cubic V3Sn(100)/cubic HoTe(100) junction
functional: r2SCAN+rVV10
work of separation W_sep: 1.56 J m⁻²
shortest distance across the interface: 2.68 Å
Φ(V3Sn) − Φ(HoTe): 0.35 eV

Cd(0001) on top of TiO2-terminated SrTiO3(001) (cubic perovskite type)
functional: r2SCAN+rVV10
remark: this method failed a lab check: a work of adhesion's change between two substrates
work of separation W_sep: 0.68 J m⁻²
min(W_sep, 2γ_metal): 0.68 J m⁻²
Young–Dupré contact angle: 62 degrees

2D heterostructure ZrS2/WSeTe
functional: r2SCAN+rVV10 with HSE06 band edges
remark: unreliable, as it has next to no gap; this method failed a lab check: barrier for holes
VBM of WSeTe relative to ZrS2: 1.805 eV

Fm-3m Co(110) on Fd-3m Mg2GeO4(110)
functional: r2SCAN+rVV10 with HSE06 band edges
remark: this method failed a lab check: a barrier's change between two metals on one substrate
Schottky barrier to the conduction band: 1.79 eV
Schottky barrier to the valence band: 3.45 eV

Pb(001) on top of MoN(10−10) (δ-MoN type)
functional: r2SCAN+rVV10
work of separation W_sep: 0.90 J m⁻²
min(W_sep, 2γ_metal): 0.90 J m⁻²
Young–Dupré contact angle: 21 degrees
vertical distance across the interface: 2.18 Å

crystalline HfWC2 on amorphous HfO2 with 4.5 O/nm² between them
functional: r2SCAN with HSE06 band edges
remark: a learned potential made the glass; doubtful
Schottky barrier to the valence band: 3.972 eV

junction between InxAl1−xSb (x = 0.1875) and In0.875Al0.0625Ga0.0625As, strained to InAs (001)
functional: HSE06 + spin-orbit coupling
CBM of In0.875Al0.0625Ga0.0625As relative to In0.1875Al0.8125Sb: -1.272 eV
VBM of In0.1875Al0.8125Sb relative to In0.875Al0.0625Ga0.0625As: 0.374 eV
calculated Eg(In0.1875Al0.8125Sb): 1.271 eV
calculated Eg(In0.875Al0.0625Ga0.0625As): 0.372 eV

I-42d MgGeAs2(100) on F-43m AlAs(100), fit 2
functional: r2SCAN+rVV10
minimum film–substrate interatomic distance: 2.44 Å

cubic Lu2O3(100)/tetragonal NiSi3P4(100) stack
functional: r2SCAN+rVV10 with HSE06 band edges
VBM of Lu2O3 relative to NiSi3P4: -2.71 eV
CBM of Lu2O3 relative to NiSi3P4: 2.10 eV

tetragonal CdSnP2(110)/tetragonal InGaAs2(100) [zincblende (110)] stack
functional: r2SCAN+rVV10
remark: not checked against measurements
VBM of CdSnP2 relative to InGaAs2: -0.39 eV
CBM of CdSnP2 relative to InGaAs2: 0.21 eV

cubic GaN(111)A/cubic BP(111)B stack, fit 3
functional: r2SCAN+rVV10 with HSE06 band edges
remark: not checked against measurements
VBM of GaN relative to BP: -1.67 eV
CBM of GaN relative to BP: -0.61 eV

NbTi deposited on a-Al2O3
functional: r2SCAN meta-GGA
remark: a learned potential made the glass
work function Φ of the detached electrode: 3.711 eV
unrelaxed W_sep: 3.471 J m⁻²

a-Al0.6Ga0.4O0.91N0.39–GaN interface
functional: r2SCAN with hybrid band edges
remark: a learned potential made the glass; this method failed a lab check: barrier for electrons
conduction band offset (CBO, Al0.6Ga0.4O0.91N0.39 minus GaN): 1.191 eV

monolayer SnS on TaC(100)
functional: r2SCAN+rVV10 with HSE06 band edges
remark: the sheet didn't stay whole; this method failed a lab check: a barrier's change between two contacts, against spectra
Schottky barrier to the conduction band: 0.52 eV
Schottky barrier to the valence band: 1.618 eV

crystalline Ta3NbC4 deposited on a-HfO2, with 4.5 O/nm² at the interface
functional: r2SCAN with HSE06 band edges
remark: a learned potential made the glass; doubtful
Schottky barrier to the valence band: 4.004 eV

AlN(10-10)/Y2C interface
functional: r2SCAN with HSE06 band edges
remark: this method failed its lab check
Schottky barrier to the conduction band: 2.37 eV
Schottky barrier to the valence band: 3.23 eV